Simulation summary

r²SCAN gives Ga<sub>5</sub>RuSc<sub>6</sub> in Cmmm, #65 an average QTAIM charge of Sc of 1.43 e, an average QTAIM charge of Ru of -1.88 e and an average QTAIM charge of Ga of -1.34 e.
r²SCAN predicts that Zn<sub>2</sub>La<sub>13</sub> in P-1, #2 has an average QTAIM charge of La of 0.22 e and an average QTAIM charge of Zn of -1.45 e.
r²SCAN predicts that Ga<sub>5</sub>Ag<sub>3</sub>La<sub>2</sub> in Ibam, #72 has an average QTAIM charge of La of 1.53 e, an average QTAIM charge of Ag of -0.67 e and an average QTAIM charge of Ga of -0.21 e.
r²SCAN predicts that V3SnC in Cmcm has an average QTAIM charge of V of 0.98 e, an average QTAIM charge of Sn of -1.00 e and an average QTAIM charge of C of -1.93 e.